* a-HfO2/a-InGa3Zn2O8 stack, added Al atom (bonded to 5 O at 1.80 to 1.94 Å; 1.2 Å into the amorphous InGa3Zn2O8 from the interface) at Al on Ga's site with added H (charge +1; 1.4 Å into the amorphous InGa3Zn2O8 from the interface) in a stack: HSE (remark: one small model of the interface) aluminum partial atomic charge (IAO scheme, ground state) 1.19 e
* non-crystalline Ga-Zn oxide of metal composition Ga:Zn = 5:1, Ga atom (with a share of the trapped electrons; neighbours O at 1.90, 1.91 and 1.97 Å; nearest metal Zn at 2.46 Å; 2.39 Å from the defect) at interstitial H (charge -1; as a hydroxyl; nearest metals Ga at 2.4 Å, Ga at 2.5 Å, Zn at 2.8 Å, Ga at 2.9 Å and Ga at 3.0 Å): LAK on r²SCAN geometries (remark: such values missed their lab check; a learned potential made the glass; metals trap two of the electrons; includes a lasting rearrangement of the glass) NQCC C_Q for Ga-71 -31.8 MHz, asymmetry η_Q of the quadrupole coupling tensor 0.31
* post-reaction complex for the gas-phase ligand metathesis Mo(CH3)2Cl2 + Al(CH3)3 → Mo(CH3)3Cl + Al(CH3)2Cl, triplet spin state: r²SCAN-D4//ωB97X-D3(BJ) (remark: not checked against measurements) enthalpy relative to the separated reactants at 298 K -98.8 kJ mol⁻¹
* bulk diffusion of nitrogen in bcc tungsten: RPBE (remark: the same calculation in r2SCAN missed its lab check) activation energy for diffusion (including any defect formation energy) 0.68 eV